First-principles data

* amorphous oxide with a metal composition of In:Ga:Zn = 3:2:1, O atom (bonded to 2 In and 2 Ga at 1.88 to 2.49 Å), undefected host, quenched structure no. 3: r²SCAN with semicore states (remark: such values missed their lab check; a learned potential made the glass) C_Q (e²qQ/h) of ¹⁷O 5.10 MHz
* amorphous oxide with a metal composition of In:Ga:Zn = 3:1:1, O atom (bonded to 2 In and 1 Ga at 1.83 to 2.14 Å), undefected host, quenched structure no. 6: r²SCAN with semicore states (remark: such values missed their lab check; a learned potential made the glass) C_Q (e²qQ/h) of ¹⁷O 4.10 MHz
* amorphous In-Ga oxide (In:Ga = 1:2), O atom (bonded to 1 In and 2 Ga at 1.84 to 2.15 Å) (the lower in coupling of 2 such), defect-free, quenched sample 7: LAK on r²SCAN geometries (remark: such values missed their lab check; a learned potential made the glass) C_Q (e²qQ/h) of ¹⁷O 4.55 MHz
* In-Zn-O in the amorphous phase (In:Zn at. ratio 1:5), O atom (bonded to 4 Zn; 3.78 Å from the defect) at an O vacancy (charge +2; the missing O was bonded to 3 In and 1 Zn; nearest metals In at 2.3 Å, In at 2.4 Å, In at 2.7 Å, Zn at 2.8 Å and Zn at 3.2 Å): DFT (r2SCAN) (remark: such values missed their lab check; a learned potential made the glass) C_Q (e²qQ/h) of ¹⁷O 1.34 MHz, EFG asymmetry parameter η 0.58
* amorphous oxide with a metal composition of In:Ga:Zn = 4:1:1, O atom (bonded to 2 In and 1 Ga; 3.18 Å from the defect) at interstitial H (charge -1; as H on metal; nearest metals Zn at 1.6 Å, In at 2.4 Å, Ga at 2.9 Å, In at 3.0 Å and In at 3.0 Å): LAK on r²SCAN geometries (remark: such values missed their lab check; a learned potential made the glass; usually not the lowest form at this charge) C_Q (e²qQ/h) of ¹⁷O 3.27 MHz
* amorphous oxide with a metal composition of In:Ga:Zn = 2:3:1, O atom (bonded to 2 In, 1 Ga and 1 Zn; 3.53 Å from the defect) at interstitial H (charge -1; as a hydroxyl; nearest metals Ga at 2.4 Å, Ga at 2.8 Å, Zn at 2.8 Å, In at 2.9 Å and In at 3.1 Å): LAK on r²SCAN geometries (remark: such values missed their lab check; a learned potential made the glass; it may ionize in a larger cell; metals trap two of the electrons, and in HSE06 such forms are almost never as stable as charge +1; includes a lasting rearrangement of the glass) C_Q (e²qQ/h) of ¹⁷O 3.26 MHz
* amorphous In-Ga-Zn oxide (In:Ga:Zn = 1:4:1), O atom (bonded to 1 In and 2 Ga; 3.07 Å from the defect) at interstitial H (charge -1; as a hydroxyl; nearest metals Zn at 2.4 Å, Ga at 2.5 Å, In at 2.6 Å, Zn at 2.7 Å and Zn at 2.7 Å): HSE06 on r²SCAN geometries (remark: such values missed their lab check; a learned potential made the glass; it may ionize in a larger cell; metals trap two of the electrons, and in HSE06 such forms are almost never as stable as charge +1) C_Q (e²qQ/h) of ¹⁷O 5.83 MHz
* amorphous oxide with a metal composition of In:Ga:Zn = 2:1:3, O atom (bonded to 1 In, 2 Ga and 1 Zn; 3.09 Å from the defect) at interstitial H (charge -1; as a hydroxyl; nearest metals Ga at 2.3 Å, In at 2.7 Å, Zn at 2.7 Å, In at 2.9 Å and In at 3.0 Å): DFT (r2SCAN) (remark: such values missed their lab check; a learned potential made the glass; the structure isn't a minimum in HSE06; it may ionize in a larger cell; metals trap two of the electrons, and in HSE06 such forms are almost never as stable as charge +1; the sign means little, as η is near 1) C_Q (e²qQ/h) of ¹⁷O -2.46 MHz, EFG asymmetry parameter η 0.95
* amorphous In-Zn oxide (In:Zn = 1:2), O atom (bonded to 4 Zn; 2.65 Å from the defect) at an O vacancy (charge +2; the missing O was bonded to 2 In and 2 Zn; nearest metals In at 2.4 Å, In at 2.4 Å, Zn at 2.5 Å, Zn at 2.5 Å and Zn at 2.8 Å): HSE06 on r²SCAN geometries (remark: such values missed their lab check; a learned potential made the glass; includes a lasting rearrangement of the glass) C_Q (e²qQ/h) of ¹⁷O -1.41 MHz
* amorphous In-Zn oxide (In:Zn = 1:3), O atom (bonded to 1 In and 3 Zn; 3.11 Å from the defect) at interstitial H (charge -1; as a hydroxyl; nearest metals Zn at 2.5 Å, Zn at 2.6 Å, Zn at 2.7 Å, Zn at 2.7 Å and Zn at 2.8 Å): LAK on r²SCAN geometries (remark: such values missed their lab check; a learned potential made the glass; it may ionize in a larger cell; metals trap two of the electrons, and in HSE06 such forms are almost never as stable as charge +1; includes a lasting rearrangement of the glass) C_Q (e²qQ/h) of ¹⁷O 1.83 MHz
* amorphous In-Ga oxide (In:Ga = 2:1), O atom (bonded to 3 In and 1 Ga; 3.99 Å from the defect) (the lower in coupling of 2 such) at interstitial H (charge -1; as H on metal; nearest metals Ga at 1.6 Å, In at 2.5 Å, In at 2.8 Å, In at 3.0 Å and Ga at 3.2 Å): DFT (r2SCAN) (remark: such values missed their lab check; a learned potential made the glass; usually not the lowest form at this charge) C_Q (e²qQ/h) of ¹⁷O -2.95 MHz, EFG asymmetry parameter η 0.46
* In-Zn-O in the amorphous phase (In:Zn at. ratio 2:1), O atom (bonded to 4 In; 3.00 Å from the defect) at an O vacancy with one H 2.8 Å away (charge -1; as H on metal; the missing O was bonded to 3 In; the metals nearest to the vacant site are In at 1.4 Å, Zn at 2.0 Å, Zn at 2.4 Å, In at 2.5 Å and Zn at 3.2 Å): DFT (r2SCAN) (remark: such values missed their lab check; a learned potential made the glass; the structure isn't a minimum in HSE06; it may ionize in a larger cell; metals trap two of the electrons, and in HSE06 such forms are almost never as stable as charge +1) C_Q (e²qQ/h) of ¹⁷O -2.06 MHz, EFG asymmetry parameter η 0.24
* amorphous-phase Ga2O3, O atom (bonded to 3 Ga; 2.64 Å from the defect) at an O vacancy (charge +2; the missing O was bonded to 3 Ga; nearest metals Ga at 1.6 Å, Ga at 2.5 Å, Ga at 2.7 Å, Ga at 3.2 Å and Ga at 3.3 Å): LAK on r²SCAN geometries (remark: such values missed their lab check; a learned potential made the glass) C_Q (e²qQ/h) of ¹⁷O 6.37 MHz
* In-Ga-O in the amorphous phase (In:Ga at. ratio 1:1), O atom (bonded to 2 In and 1 Ga; to 3 In and 1 Ga without the defect; 3.31 Å from the defect) at interstitial H (charge +1; as a hydroxyl; nearest metals Ga at 2.5 Å, In at 2.6 Å, In at 2.9 Å, Ga at 3.1 Å and Ga at 3.2 Å): DFT (r2SCAN) (remark: such values missed their lab check; a learned potential made the glass; the sign means little, as η is near 1) C_Q (e²qQ/h) of ¹⁷O -4.11 MHz, EFG asymmetry parameter η 0.92
* In-Zn-O in the amorphous phase (In:Zn at. ratio 5:1), O atom (bonded to 4 In; 2.62 Å from the defect) at interstitial H (charge -1; as H on metal; nearest metals In at 1.9 Å, In at 1.9 Å, In at 3.1 Å, In at 3.3 Å and Zn at 3.4 Å): HSE06 on r²SCAN geometries (remark: such values missed their lab check; a learned potential made the glass; usually not the lowest form at this charge) C_Q (e²qQ/h) of ¹⁷O -2.16 MHz
* amorphous oxide with a metal composition of In:Ga:Zn = 10:1:1, O atom (bonded to 4 In; 3.94 Å from the defect) at an O vacancy holding one H (charge -1; as H on metal; the missing O was bonded to 4 In; nearest metals In at 2.0 Å, In at 2.4 Å, Zn at 2.6 Å, In at 2.8 Å and In at 2.8 Å): DFT (r2SCAN) (remark: such values missed their lab check; a learned potential made the glass; it may ionize in a larger cell; metals trap two of the electrons, and in HSE06 such forms are almost never as stable as charge +1; includes a lasting rearrangement of the glass) C_Q (e²qQ/h) of ¹⁷O 2.85 MHz, EFG asymmetry parameter η 0.55
* In-Ga-O in the amorphous phase (In:Ga at. ratio 1:5), O atom (bonded to 1 In and 2 Ga; 2.77 Å from the defect) at an O vacancy (charge +2; the missing O was bonded to 3 Ga; nearest metals Ga at 1.6 Å, Ga at 2.0 Å, Ga at 2.1 Å, In at 2.9 Å and Ga at 3.6 Å): DFT (r2SCAN) (remark: such values missed their lab check; a learned potential made the glass) C_Q (e²qQ/h) of ¹⁷O 5.78 MHz, EFG asymmetry parameter η 0.48
* Ga-Zn-O in the amorphous phase (Ga:Zn at. ratio 1:1), O atom (neighbours Ga at 1.83 Å (which has 4 O), Zn at 1.92 Å (3 O), Zn at 1.92 Å (4 O); 2.86 Å from the defect) at an O vacancy (charge 0; the missing O was bonded to 1 Ga and 2 Zn; nearest metals Ga at 1.5 Å, Zn at 1.6 Å, Zn at 1.7 Å, Zn at 3.5 Å and Zn at 3.6 Å): HSE06 on r²SCAN geometries (remark: such values missed their lab check; a learned potential made the glass) C_Q (e²qQ/h) of ¹⁷O 5.61 MHz, EFG asymmetry parameter η 0.74
* Ga-Zn-O in the amorphous phase (Ga:Zn at. ratio 1:2), O atom (bonded to 1 Ga and 3 Zn; to 1 Ga and 2 Zn without the defect; 2.70 Å from the defect) at interstitial H (charge -1; as a hydroxyl; nearest metals Zn at 2.2 Å, Zn at 2.4 Å, Zn at 2.4 Å, Zn at 2.5 Å and Zn at 2.6 Å): LAK on r²SCAN geometries (remark: such values missed their lab check; a learned potential made the glass; metals trap two of the electrons, and in HSE06 such forms are almost never as stable as charge +1; includes a lasting rearrangement of the glass) C_Q (e²qQ/h) of ¹⁷O -2.93 MHz
* amorphous oxide with a metal composition of In:Ga:Zn = 1:1:4, O atom (neighbours Ga at 1.90 Å (which has 4 O), Ga at 1.91 Å (4 O), Zn at 1.95 Å (4 O), Zn at 2.27 Å (4 O); 1.59 Å from the defect) at an O vacancy (charge +2; the missing O was bonded to 1 In, 1 Ga and 2 Zn; nearest metals Zn at 2.1 Å, Zn at 2.3 Å, Ga at 2.3 Å, In at 2.6 Å and Ga at 2.9 Å): LAK on r²SCAN geometries (remark: such values missed their lab check; a learned potential made the glass) C_Q (e²qQ/h) of ¹⁷O -2.40 MHz, EFG asymmetry parameter η 0.81
* In-Zn-O in the amorphous phase (In:Zn at. ratio 1:1), O atom (bonded to 2 In and 2 Zn; 3.62 Å from the defect) at an O vacancy with one H 4.1 Å away (charge -1; as H on metal; the missing O was bonded to 2 In and 2 Zn; the metals nearest to the vacant site are Zn at 1.6 Å, In at 1.8 Å, In at 2.5 Å, In at 3.1 Å and Zn at 3.3 Å): DFT (r2SCAN) (remark: such values missed their lab check; a learned potential made the glass; metals trap two of the electrons, and in HSE06 such forms are almost never as stable as charge +1) C_Q (e²qQ/h) of ¹⁷O 1.84 MHz, EFG asymmetry parameter η 0.56
* InGaZnO4 (amorphous, low density, 4.75 g/cm³), O atom (bonded to 1 In and 2 Ga; 3.47 Å from the defect) at interstitial H (charge -1; as a hydroxyl; nearest metals In at 2.5 Å, Zn at 2.7 Å, Zn at 2.7 Å, In at 3.6 Å and Ga at 3.6 Å): HSE06 on r²SCAN geometries (remark: such values missed their lab check; a learned potential made the glass; metals trap two of the electrons, and in HSE06 such forms are almost never as stable as charge +1) C_Q (e²qQ/h) of ¹⁷O 6.18 MHz
* Ga-Zn-O in the amorphous phase (Ga:Zn at. ratio 2:1), O atom (bonded to 2 Ga and 1 Zn; 3.73 Å from the defect) at an O vacancy (charge 0; the missing O was bonded to 3 Ga; nearest metals Ga at 1.6 Å, Ga at 1.7 Å, Zn at 3.4 Å, Zn at 3.4 Å and Ga at 3.5 Å): DFT (r2SCAN) (remark: such values missed their lab check; a learned potential made the glass; includes a lasting rearrangement of the glass) C_Q (e²qQ/h) of ¹⁷O 4.74 MHz, EFG asymmetry parameter η 0.17
* amorphous In-Ga oxide (In:Ga = 3:1), O atom (bonded to 2 In and 1 Ga; 3.60 Å from the defect) at an O vacancy (charge 0; the missing O was bonded to 3 In; nearest metals In at 1.6 Å, In at 1.8 Å, In at 2.3 Å, Ga at 3.6 Å and In at 3.8 Å): DFT (r2SCAN) (remark: such values missed their lab check; a learned potential made the glass) C_Q (e²qQ/h) of ¹⁷O 4.16 MHz, EFG asymmetry parameter η 0.51
* amorphous Ga-Zn oxide (Ga:Zn = 5:1), O atom (bonded to 2 Ga and 1 Zn; 3.21 Å from the defect) at an O vacancy (charge 0; the missing O was bonded to 3 Ga; nearest metals Ga at 1.3 Å, Ga at 1.4 Å, Ga at 3.0 Å, Ga at 3.2 Å and Ga at 3.5 Å): LAK on r²SCAN geometries (remark: such values missed their lab check; a learned potential made the glass; includes a lasting rearrangement of the glass; the sign means little, as η is near 1) C_Q (e²qQ/h) of ¹⁷O 5.15 MHz
* amorphous oxide with a metal composition of In:Ga:Zn = 3:1:2, O atom (bonded to 2 In, 1 Ga and 1 Zn; 2.83 Å from the defect) at an O vacancy holding two H (charge 0; as two H on metals; the missing O was bonded to 4 In; nearest metals In at 2.1 Å, In at 2.2 Å, In at 2.5 Å, In at 2.5 Å and Ga at 3.6 Å): DFT (r2SCAN) (remark: such values missed their lab check; a learned potential made the glass) C_Q (e²qQ/h) of ¹⁷O -2.37 MHz, EFG asymmetry parameter η 0.26
* amorphous-phase In2O3, O atom (bonded to 4 In at 2.10 to 2.28 Å), undefected host, quenched structure no. 6: LAK on r²SCAN geometries (remark: such values missed their lab check; a learned potential made the glass) C_Q (e²qQ/h) of ¹⁷O -2.33 MHz